r2SCAN run on NaBiWO4(SeO4) (I-4) finished: electron effective mass = 1.30 m0
r2SCAN run on LaMnB₄ (Pbam) finished: bulk modulus B0 = 156 GPa
r2SCAN run on Fe₂AuAl (I4/mmm) finished: interband ε2 at 3 eV = 11, interband ε2 at 5 eV = 8.7
r2SCAN run on Ca3Ga2Al9 (Immm) finished: absorption cross section per particle volume (C_abs/V) for a small sphere immersed in water, 400 to 700 nm = 9.3 μm²/μm³, absorption cross section per particle volume (C_abs/V) for a small sphere immersed in water, 700 to 1350 nm = 3.8 μm²/μm³
r2SCAN run on Ca2Pd2AgIn5 (P4/mbm) finished: reflectivity for light of wavelength 450 nm = 63 %, reflectivity for light of wavelength 550 nm = 71 %, reflectivity for light of wavelength 633 nm = 72 %, reflectivity for light of wavelength 650 nm = 72 %
r2SCAN run on HfZr₂Ga₉ (P4/mmm) finished: colour parameter L* = 80, a* coordinate in CIELAB color space = 5, yellowness (b*) = -3, chroma C* = 6
r2SCAN+rVV10 run on Y6MnSb2 (P-62m) finished: μ0M = 0.062 T, spin polarisation P(EF) = 23 %
r2SCAN run on TaV₂Au₂ (I4/mmm) finished: Ta 5d partial density of states at the Fermi level per eV per Ta atom = 0.60, V 3d partial density of states at the Fermi level per eV per V atom = 0.72, Au 5d partial density of states at the Fermi level per eV per Au atom = 0.086
r2SCAN run on NbPt₄ (Imma) finished: niobium 4d occupation number per atom = 4.0, mean energy of the filled niobium 4d states measured from the Fermi level = -3.86 eV, platinum 5d occupation number per atom = 8.9, mean energy of the filled platinum 5d states measured from the Fermi level = -3.90 eV
r2SCAN+rVV10 run on NiGeTe₄ (P2/m) finished: Ni–Te nearest-neighbor distance = 2.58 Å, Ge–Te nearest-neighbor distance = 2.78 Å
r2SCAN+rVV10 run on CsKTiSe3 (C2/m) finished: selenium 4p occupation number per atom = 4.9, band center ε_4p − E_VBM of occupied Se states = -1.33 eV
r2SCAN run on MnRu₄Al₃ (P4/mmm) finished: shear modulus G = 130 GPa, Young modulus = 325 GPa, Poisson's ratio ν = 0.26, ρ = 8.50 g/cm³, incompressibility K = 221 GPa, universal anisotropy index A^U = 0.16